Sc5Ag4Si (P4/mmm) by WC → calculated bandgap 0.0 eV